Compound  Symmetry  Method  Volume-normalized absorption cross section of a small nanosphere in water (400–700 nm) [μm²/μm³]  Volume-normalized absorption cross section of a small nanosphere in water (700–1350 nm) [μm²/μm³]
CaY2Sn9  P4/mmm  DFT-r2SCAN  11  2.2
Pd7As2Te  I4/mmm  DFT-r2SCAN  20  5.8
Mg7Zn3  C2/m  DFT-r2SCAN  5.9  1.6
YGa4  Imma  DFT-r2SCAN  8.5  2.5
Y2CoAl4Si2  I4/mmm  DFT-r2SCAN  11  5.5
NiCu  P4/nmm  DFT-r2SCAN  18  3.7
Bi2Cu2InO4Se2  I4/mmm  r²SCAN+rVV10  4.7  8.5
WPt2Cu  P4/mmm  DFT-r2SCAN  10  3.7
ScCuBi2  P4/nmm  DFT-r2SCAN  13  3.9
La2Al3Sn3  Pmmm  DFT-r2SCAN  14  3.0
antiperovskite Mn3NiN  -  DFT-r2SCAN  15  5.4
Fe2NbGa  P4/mmm  DFT-r2SCAN  11  3.0